Computed values

GeSi7C2 [R3m] was studied in r²SCAN, where its lattice parameter along the a axis equals 3.573 angstrom and its c lattice constant equals 44.48 angstrom.
Within r²SCAN, Sb_Cr in CrMnPd6 [#123] (1 of 4 replaced) is found to have a lattice parameter along the a axis of 3.915 angstrom, a c lattice constant of 7.815 angstrom, a mean distance between the dopant and its 12 nearest neighbours of 2.789 angstrom and a ΔV_atom/V_atom of 1.256 %.
Within GGA-PBEsol, ZrMnRh2 [#123] (remark: not the ground state) is found to have a lattice parameter along the a axis of 4.216 angstrom and a c lattice constant of 3.436 angstrom.
Pd_Ru in RuSn2 [#140] (1 of 8 replaced) was studied in r²SCAN, where its lattice parameter along the a axis equals 6.417 angstrom, its c lattice constant equals 5.759 angstrom, its mean distance between the dopant and its 10 nearest neighbours equals 2.854 angstrom and its ΔV_atom/V_atom equals 0.648 %.
Within HSE, Pb_Si in HP3-silicon disulfide (25% Pb-doped) is found to have a lattice parameter along the a axis of 5.672 angstrom, a c lattice constant of 9.188 angstrom, a mean distance between the dopant and its 4 nearest neighbours of 2.496 angstrom and a ΔV_atom/V_atom of 9.671 %.
Within r²SCAN, YNb2Ru3 [#123] is found to have a lattice parameter along the a axis of 3.163 angstrom, a c lattice constant of 10.36 angstrom, a mass per unit volume of 9.260 g/cm³, a ⟨dNN⟩ of 2.734 angstrom and a separation of the closest pair of atoms of 2.633 angstrom.
Within r²SCAN, Ir substituting for Si in Fe3Si [Fm-3m] (1 in 8) is found to have a lattice parameter along the a axis of 5.662 angstrom, a mean distance between the dopant and its 8 nearest neighbours of 2.494 angstrom and a ΔV_atom/V_atom of 2.198 %.
Cl_Se (site 3 of 7) in Ga8TeSe7 [#1] (1 of 14 replaced) was studied in r2SCAN+D3(BJ), where its lattice parameter along the a axis equals 3.809 angstrom, its b lattice parameter equals 6.574 angstrom, its c lattice constant equals 16.62 angstrom and its ΔV_atom/V_atom equals 0.003 %.
Within r²SCAN, Si_C (next to 6 Nb) in Nb3WAl2C2 [#156] (1 of 8 replaced) is found to have a lattice parameter along the a axis of 3.130 angstrom, a c lattice constant of 13.77 angstrom, a mean distance between the dopant and its 6 nearest neighbours of 2.346 angstrom and a ΔV_atom/V_atom of 2.903 %.
Within r²SCAN, Si_As (site 2 of 2) in Nb4AsP3 [#8] (1 of 4 replaced) is found to have a lattice parameter along the a axis of 15.29 angstrom, a b lattice parameter of 3.381 angstrom, a c lattice constant of 11.98 angstrom, a mean distance between the dopant and its 6 nearest neighbours of 2.586 angstrom and a ΔV_atom/V_atom of -0.246 %.
Experimentally, BaMoO3 (Pm-3m) has a = 4.04 Å (perovskite type). Within r²SCAN, cubic BaMoO3 is found to have a lattice parameter along the a axis of 4.037 angstrom.
Within r²SCAN, Ti4Al3 [#65] is found to have a lattice parameter along the a axis of 5.148 angstrom, a b lattice parameter of 8.910 angstrom, a c lattice constant of 4.935 angstrom, a mass per unit volume of 3.996 g/cm³, a ⟨dNN⟩ of 2.573 angstrom and a mean Al–neighbor distance (12 nearest neighbors) of 2.784 angstrom.
Ag substituting for Pt (site 2 of 3) in PtS [P42/m] (1 in 16) was studied in r²SCAN, where its lattice parameter along the a axis equals 6.504 angstrom, its c lattice constant equals 6.600 angstrom, its mean distance between the dopant and its 4 nearest neighbours equals 2.487 angstrom and its ΔV_atom/V_atom equals 1.420 %.
Ta4WC5 [#12] was studied in r²SCAN, where its lattice parameter along the a axis equals 10.43 angstrom, its b lattice parameter equals 3.140 angstrom, its c lattice constant equals 7.695 angstrom, its mass per unit volume equals 14.65 g/cm³, its ⟨dNN⟩ equals 2.195 angstrom and its β (conventional cell) equals 119.5 deg.
Within HSE06+D3, Hf3TiSe8 [#166] is found to have a lattice parameter along the a axis of 7.384 angstrom, a c lattice constant of 19.41 angstrom, a mass per unit volume of 6.605 g/cm³, a ⟨dNN⟩ of 2.605 angstrom and a mean Hf–neighbor distance (6 nearest neighbors) of 2.651 angstrom.
In the lab, KNbO3 (Amm2) shows a = 4.007 Å (perovskite, on the paper's own axes). Within HSE, potassium niobate [#38] is found to have a lattice parameter along the a axis of 3.945 angstrom, a b lattice parameter of 5.720 angstrom and a c lattice constant of 5.755 angstrom.
Pt_Si in Nb3Si2 [#127] (1 of 12 replaced) was studied in r²SCAN, where its lattice parameter along the a axis equals 6.756 angstrom, its c lattice constant equals 3.512 angstrom, its mean distance between the dopant and its 9 nearest neighbours equals 2.691 angstrom and its ΔV_atom/V_atom equals 0.927 %.
Sr2LaSbO6 [#14] was studied in r²SCAN, where its lattice parameter along the a axis equals 5.907 angstrom, its b lattice parameter equals 6.055 angstrom and its c lattice constant equals 10.27 angstrom.
Within r²SCAN, Cd_Pd (12-fold site) in SrPd3P [#12] (1 of 18 replaced) is found to have a lattice parameter along the a axis of 8.451 angstrom, a b lattice parameter of 8.358 angstrom, a c lattice constant of 5.336 angstrom, a mean distance between the dopant and its 2 nearest neighbours of 2.575 angstrom and a ΔV_atom/V_atom of 1.482 %.
Within rVV10, Cu_Ge in Sn3GeSe4 [#6] (1 of 4 replaced) is found to have a lattice parameter along the a axis of 4.587 angstrom, a b lattice parameter of 4.151 angstrom, a c lattice constant of 11.66 angstrom, a mean distance between the dopant and its 3 nearest neighbours of 2.396 angstrom and a ΔV_atom/V_atom of -0.343 %.
Ir substituting for Ge in thortveitite-type Sc2Ge2O7 [C2/m] (1 in 6) was studied in GGA-PBEsol, where its lattice parameter along the a axis equals 6.465 angstrom, its b lattice parameter equals 8.726 angstrom, its c lattice constant equals 5.017 angstrom, its mean distance between the dopant and its 4 nearest neighbours equals 1.906 angstrom and its ΔV_atom/V_atom equals 1.240 %.
Within r²SCAN, Si_P in In3P2O8 [#220] (1 of 8 replaced) is found to have a lattice parameter along the a axis of 11.16 angstrom, a mean distance between the dopant and its 4 nearest neighbours of 1.644 angstrom and a ΔV_atom/V_atom of -0.105 %.
C_N (site 3 of 5) in InGa5N5Sb [#156] (1 of 15 replaced) was studied in r²SCAN, where its lattice parameter along the a axis equals 3.252 angstrom, its c lattice constant equals 19.51 angstrom, its mean distance between the dopant and its 4 nearest neighbours equals 1.975 angstrom and its ΔV_atom/V_atom equals -0.090 %.
Within HSE, Se_O (4-fold site) in bridgmanite (magnesium metasilicate) (1 of 24 replaced) is found to have a lattice parameter along the a axis of 4.923 angstrom, a b lattice parameter of 7.242 angstrom, a c lattice constant of 4.822 angstrom, a mean distance between the dopant and its 4 nearest neighbours of 2.277 angstrom and a ΔV_atom/V_atom of 6.342 %.